First-principles data

With WC, we obtain for Sr2MgReO6 (space group Fm-3m) a density of states within about 0.2 eV of the Fermi energy of 0.393 states/eV per atom, a spin polarisation of the electronic states near the Fermi level of 60.34 % and a maximum local spin moment of 0.386 μ_B.